Task: estimate the PBE result for the (001) surface plane of titanium niobium nitride Ti2NbN3 in Immm (9.2 Å thin film).
Answer: work function 3.44 eV

Task: estimate the PBEsol result for the (010) surface of NbWGe2Si2 in Amm2 (7.0 Å film).
Answer: work function 4.38 eV

Q: What does r2SCAN give for the (11-20) surface plane of ordered Mo0.5W0.5N in P-6m2 (4.3 Å thin film)?
A: The work function is 4.29 eV.

Task: estimate the LDA result for the (001) surface plane of manganese monosulfide in Fm-3m (9.9 Å thin film) (remark: not the ground state).
Answer: work function 4.32 eV